With DFT-r2SCAN, we obtain for a neutral Pt vacancy (4-fold site) in Y2Pt3PdGe4 [P-4m2] (30-atom cell) an average nearest-neighbor outward relaxation at the defect site of -0.112 Å and a maximum change in position of a host atom of 0.114 Å.
Calculations on a neutral O vacancy defect (VO) (site 3 of 8) in Mg3Al2GeO8 [Cm] (28-atom cell) with DFT-r2SCAN yield an average nearest-neighbor outward relaxation at the defect site of -0.083 Å and a maximum change in position of a host atom of 0.447 Å.
With DFT-PBEsol, we obtain for a neutral La vacancy defect (VLa) in LaMnNP [P4/nmm] (32-atom cell) an average nearest-neighbor outward relaxation at the defect site of 0.109 Å and a maximum change in position of a host atom of 0.113 Å.
Calculations on a neutral As-on-Rh antisite (AsRh) (12-fold site) in SrRh6SiAs3 [P-6m2] (33-atom cell) with DFT-r2SCAN yield an average nearest-neighbor outward relaxation at the defect site of 0.042 Å and a maximum change in position of a host atom of 0.203 Å.
With DFT-r2SCAN, we obtain for a neutral Y vacancy defect (VY) in calcium yttrium nickel arsenide (CaYNi2As2) [P6_3/mmc] (36-atom cell) an average nearest-neighbor outward relaxation at the defect site of -0.008 Å and a maximum change in position of a host atom of 0.055 Å.
With DFT-r2SCAN, we obtain for a neutral Ge vacancy defect (VGe) in zirconium ruthenium germanide (Zr2RuGe2) [P4/mbm] (30-atom cell) an average nearest-neighbor outward relaxation at the defect site of -0.097 Å and a maximum change in position of a host atom of 0.364 Å.
Calculations on a neutral C vacancy defect (VC) (next to 4 Hf and 2 Ti) in ordered Hf0.2Ti0.8C [I4/mmm] (50-atom cell) with DFT-r2SCAN yield an average nearest-neighbor outward relaxation at the defect site of 0.061 Å and a maximum change in position of a host atom of 0.133 Å.
With DFT-r2SCAN, we obtain for a neutral Zr vacancy defect (VZr) in aluminum hafnium zirconium carbide (Al4Hf2ZrC6) [R-3m] (52-atom cell) an average nearest-neighbor outward relaxation at the defect site of 0.104 Å and a maximum change in position of a host atom of 0.104 Å.
Calculations on a neutral Zn vacancy defect (VZn) (next to 1 Ti and 10 Zn) in Ti-Zn compound TiZn6 [R-3m] (28-atom cell) with DFT-r2SCAN yield an average nearest-neighbor outward relaxation at the defect site of 0.035 Å and a maximum change in position of a host atom of 0.239 Å.
With DFT-PBEsol, we obtain for a neutral Co-on-Pd antisite (CoPd) in Fe-Co-Pd-Ni compound FeCoPdNi [P4mm] (32-atom cell) an average nearest-neighbor outward relaxation at the defect site of -0.046 Å and a maximum change in position of a host atom of 0.054 Å.
Calculations on a neutral Zr vacancy defect (VZr) (site 1 of 3) in ordered Hf1.5Zr1.5CN2 [P3m1] (36-atom cell) with DFT-r2SCAN yield an average nearest-neighbor outward relaxation at the defect site of 0.109 Å and a maximum change in position of a host atom of 0.131 Å.
With DFT-PBEsol, we obtain for a neutral Zn vacancy (8-fold site) in Sr2Zn6Sn3 [P31m] (33-atom cell) an average nearest-neighbor outward relaxation at the defect site of -0.231 Å and a maximum change in position of a host atom of 1.266 Å.